Hf1 In1 Pt6 (P4/mmm); r2SCAN; ρλ along the worst axis: 18.0 ×10⁻¹⁶ Ω m²
B4 Mg1 V1 (P6/mmm); r2SCAN; ρλ along the worst axis: 33.1 ×10⁻¹⁶ Ω m²